DFT results

Calculations on orthorhombic NiCoTa<sub>4</sub> (F222, no. 22) with r²SCAN yield a density of 15.12 g/cc and a mean nearest-neighbor separation of 2.559 angstrom.
Calculations on tetragonal InPd<sub>5</sub>Zr<sub>4</sub> (P4/mmm, no. 123) with r²SCAN yield a density of 9.076 g/cc, a mean nearest-neighbor separation of 2.860 angstrom, a cell parameter a of 3.355 angstrom, a unit-cell parameter c of 16.44 angstrom and an average of the 8 shortest interatomic distances from the Zr site of 2.877 angstrom.